Calculated properties

Within PBEsol, TaAlO4 in F-43m, no. 216 is found to have a heat of formation of -2.87 eV atom⁻¹. PtPd5Ta4 in Cmmm, no. 65 was studied in LDA (remark: doubtful: it includes the strain energy of another functional's geometry), where its heat of formation equals -0.41 eV atom⁻¹. Pt2ZrSe4Te2 in P-3m1, no. 164 was studied in r²SCAN (remark: doubtful: it includes the strain energy of another functional's geometry), where its heat of formation equals -0.81 eV atom⁻¹. Within r²SCAN, Cu2AgFrTeSe in Cm, no. 8 (1 + 1 superlattice) is found to have a heat of formation of -0.42 eV atom⁻¹. ZrZnN2 in I-42d, no. 122 was studied in PBEsol, where its heat of formation equals -0.91 eV atom⁻¹. Zn3La3SiGe2 in R32, no. 155 was studied in PBEsol, where its heat of formation equals -0.69 eV atom⁻¹. Within PET-MAD-S 1.6 (machine-learned potential), CdPbSe2 in P4/nmm, no. 129 is found to have a heat of formation of -0.65 eV atom⁻¹. ZrSn3S7Se in R3m was studied in r²SCAN, where its heat of formation equals -0.78 eV atom⁻¹.